Sr₅CaAs₄ (Immm) by r2SCAN+rVV10 → dNN(Sr–As) 3.01 Å, dNN(Ca–As) 3.07 Å
Na₃Pr₂HoSe₆ (C2/m) by r2SCAN+rVV10 → dNN(Ho–Se) 2.86 Å, dNN(Pr–Se) 2.97 Å, dNN(Na–Se) 2.99 Å
SrAg₂In₆ (P4/mmm) by r²SCAN → shortest Ag–Ag distance 2.69 Å, dNN(Ag–In) 2.88 Å, shortest In–In distance 3.20 Å, dNN(Sr–Ag) 3.48 Å
Ca₂Ni₄PdAs₃ (P-4m2) by r²SCAN → dNN(Ni–As) 2.28 Å, dNN(Ni–Pd) 2.44 Å, dNN(Ca–Ni) 3.07 Å
Pa (Fm-3m) by r²SCAN → shortest Pa–Pa distance 3.29 Å
NaLiSeO₄ (I-4) by r²SCAN → dNN(Se–O) 1.65 Å, dNN(Li–O) 1.97 Å, dNN(Na–O) 2.32 Å
V₄Cr₃Fe (P4/mmm) by r²SCAN → dNN(V–Cr) 2.54 Å, dNN(V–Fe) 2.54 Å
Mg3Pd4Ga2 (P-3m1) by r²SCAN → dNN(Mg–Pd) 2.66 Å, dNN(Pd–Ga) 2.66 Å